Calculated properties

Q: What does HSE06 on r2SCAN geometries give for an O atom (bonded to 3 In; 2.79 Å from the defect) at interstitial H (charge -1; as H on metal; nearest metals In at 1.8 Å, In at 2.0 Å, In at 2.9 Å, In at 2.9 Å and In at 3.0 Å) in indium zinc oxide (amorphous, 1 In per 1 Zn) (remark: such values missed their lab check; a learned potential made the glass; usually not the lowest form at this charge)?
A: The C_Q(¹⁷O) is 3.92 MHz.

Q: What does PBEsol on r2SCAN geometries give for the (111) intrinsic stacking fault in zinc selenide (space group F4̄3m, no. 216) (under 2% tensile biaxial strain in the plane) (remark: not checked against measurements)?
A: The fault energy per unit area is 24.8 mJ/m².

Q: What does HSE06-D3(BJ)//r2SCAN+rVV10 give for the reaction O-H* + O-Hf(NEtMe)3* → (O)2Hf(NEtMe)2* + HNEtMe (later ligand exchange; following O-H* + Hf(NEtMe)4 → O-Hf(NEtMe)3* + HNEtMe; the grafted Hf is bonded to one O of the surface) on Si(100)-(2×1), with one OH and one H on each dimer, and every OH on the same side of the row (1.18 nm² cell) (remark: r2SCAN+rVV10 missed its lab check on barriers; may be largely strain)?
A: The activation barrier is 0.21 eV, the energy barrier of the reverse surface reaction, from adsorbed products is 1.14 eV and the energetic span of the reaction path, desorption included (largest rise from any state to a later one) is 0.90 eV.

Q: What does r2SCAN-D4//ωB97X-D3(BJ) give for the gas-phase dissociation WOCl2 → WCl2 + O (remark: not checked against measurements; a ground state's spin is unsure)?
A: The D_0 is 7.83 eV.

Task: estimate the LAK on r2SCAN geometries result for a Ga atom (neighbours O at 1.88, 1.91, 1.92 and 1.99 Å; H at 1.72 Å; nearest metal In at 3.05 Å; 1.72 Å from the defect) at an O vacancy holding two H (charge 0; as two H on metals; the missing O was bonded to 2 In, 1 Ga and 1 Zn; nearest metals Ga at 2.0 Å, In at 2.4 Å, Zn at 2.4 Å, In at 2.5 Å and In at 3.2 Å) in amorphous oxide with a metal composition of In:Ga:Zn = 4:1:1 (remark: such values missed their lab check; a learned potential made the glass).
Answer: C_Q(⁷¹Ga) -11.5 MHz and asymmetry parameter of the nuclear quadrupole interaction 0.73

Q: What does DFT-r2SCAN give for an O atom (bonded to 3 In; 3.70 Å from the defect) at interstitial H (charge +1; as a hydroxyl; nearest metals In at 2.3 Å, In at 2.6 Å, In at 2.7 Å, In at 2.7 Å and Ga at 3.0 Å) in amorphous oxide with a metal composition of In:Ga:Zn = 2:2:1 (remark: such values missed their lab check; a learned potential made the glass; includes a lasting rearrangement of the glass)?
A: The C_Q(¹⁷O) is 4.80 MHz and the asymmetry parameter of the nuclear quadrupole interaction is 0.34.

Task: estimate the rev-vdW-DF2 result for H/Pt(111) (2.1 H atoms/nm², most stable site).
Answer: z(H) − z(top atoms of clean surface) 1.68 angstrom, closest hydrogen–platinum contact distance 1.56 angstrom and partial charge on H from Bader analysis 0.04 e

Task: estimate the PBE0-D3(BJ) on r2SCAN+rVV10 geometries result for one CH4 molecule in SiO₂ glass with six Si atoms per OH group (represented by Si₃₆O₇₅H₆) (at one cell's bottleneck, in a ring of 12 Si and 12 O atoms, centred 2.35 Å from the nearest atom of the undisturbed glass, closest contact H to O 2.11 Å) (remark: not checked against measurements; the glass is a bond-switching model).
Answer: percolation barrier for permeation through the glass, measured from the free gas 0.63 eV and diffusion activation energy ED (maximum along the most favourable pathway through the glass, measured from the most stable site) 1.02 eV

Task: estimate the r2SCAN ΔSCF on HSE06 geometries result for a Si atom (bonded to 3 O at 1.63 to 1.65 Å and 1 Si at 2.40 Å; 1.5 Å from the defect's centre; 1.3 Å into the amorphous SiO2 from the interface) at an O vacancy (charge 0; 2.7 Å into the amorphous SiO2 from the interface) in a stack of SiO₂/Si(001) stack (structure 3) (remark: atoms' shifts narrowly missed their lab check; one small model of the interface; the frozen core made Si's shifts 12% too large in test molecules; includes this model's interface dipole).
Answer: ΔEB(Si 2p) referenced to the mean EB inside the Si without the defect 3.16 eV

Task: estimate the PBE0-D3(BJ)//ωB97X-D3(BJ) result for the gas-phase dissociative ionization e⁻ + SiCl3(OSiH3) → SiCl3 + SiH3O⁺ (rearranged) + 2 e⁻ (remark: not checked against measurements).
Answer: 0 K thermochemical threshold energy 11.78 eV

Q: What does r2SCAN ΔSCF on r2SCAN+rVV10 geometries give for a surface Si atom (bonded to O and 3 C; 1.4 Å below the surface's top heavy atom; one of 3 alike) of amorphous SiO2 with 2.1 OSiMe3 and 2.1 OH per nm² (remark: its lab check passed, but had no case like this; one small patch, and a learned potential made the glass; the surface is metastable, as it has a lower form)?
A: The Si 2p3/2 photoelectron peak position on a vacuum-referenced binding-energy scale calibrated with one experimental line is 105.89 eV, the Si 2p3/2 binding energy shift relative to the substrate peak is -2.49 eV, the Si 2p3/2 core-level shift excluding final-state screening, relative to the same line of the substrate is -2.21 eV and the Si 2p3/2 final-state shift vs. the substrate line is -0.28 eV.

Task: estimate the r2SCAN ΔSCF on HSE06 geometries result for an O atom (bonded to 4 Al at 1.78 to 2.28 Å; 3.1 Å into the amorphous Al2O3 from the interface) in a stack of Al₂O₃/In-terminated InAs(001) (remark: atoms' shifts narrowly missed their lab check; one small model of the interface).
Answer: O 1s core-electron binding energy shift (ΔCEBE), with the a-Al₂O₃ interior average set to zero -0.55 eV

Task: estimate the HSE06 ΔSCF on r2SCAN geometries result for an O atom (neighbours In at 2.07 Å (which has 5 O), In at 2.10 Å (5 O), In at 2.24 Å (6 O), In at 2.33 Å (6 O)) in amorphous In-Ga-Zn oxide (In:Ga:Zn = 3:1:1) (defect-free, quenched sample 1) (remark: not checked against measurements; a learned potential made the glass).
Answer: O 1s core-level binding energy shift relative to the O average in the defect-free film 0.07 eV

Q: What does r2SCAN+rVV10 give for the reaction Sr-O + H2O → Sr-OH + H-O of one molecule with one Sr-O bond in SrTiO₃ glass (at one 2.41 Å bond picked for a low product, with the attacked Sr bonded to 7 O, and the leaving O to 1 Ti and 3 Sr at angles of 98°, 112° and 116° to the bond) (remark: this method missed its lab check on reaction energies; a learned potential made the glass; other bonds change too; the search is unsure in glasses with a metal; the attacked bond doesn't fully break)?
A: The energy of the product minus that of the free molecule plus the empty glass is -1.18 eV.

Task: estimate the r2SCAN-D4//ωB97X-D3(BJ) result for the gas-phase dissociative ionization e⁻ + InH2(NMe2) → InH2 + NMe2⁺ + 2 e⁻ (remark: not checked against measurements; a ground state's spin is unsure; the ion is taken intact, though it has a lower isomer).
Answer: 0 K thermochemical threshold energy 11.08 eV

Q: What does r2SCAN + T-matrix and Boltzmann transport give for an As-on-N substitution (As_N) in wurtzite aluminum nitride (space group P6₃mc, no. 186) (charge +2, 2 unpaired electrons, no free-carrier scattering, 1e20 defects/cm³) (remark: this method missed its lab check on dopants that give free carriers; leaves out scattering by the defect's spin or reorientation; rough, as its electronic state depends on the k-points)?
A: The average defect scattering rate of 2 THz phonons from mass contrast alone is 0.69 ns⁻¹, the average defect scattering rate of 3 THz phonons from mass contrast alone is 4.6 ns⁻¹, the average defect scattering rate of 4 THz phonons from mass contrast alone is 24 ns⁻¹, the average defect scattering rate of 6 THz phonons from mass contrast alone is 190 ns⁻¹, the average defect scattering rate of 8 THz phonons from mass contrast alone is 60 ns⁻¹ and the average defect scattering rate of 12 THz phonons from mass contrast alone is 84 ns⁻¹.